DFT-LDA run on CoPd2Ni3 in Amm2, no. 38, -3.6% (001) biaxial strain finished: magnetic moment = 0.71 μB per atom
PBE+D3(BJ) run on ordered W0.5Mo0.5Se2 in P-6m2, no. 187, biaxially strained by +2.4% in the (0001) plane, cell otherwise fixed (remark: doubtful) finished: static k value = 14.1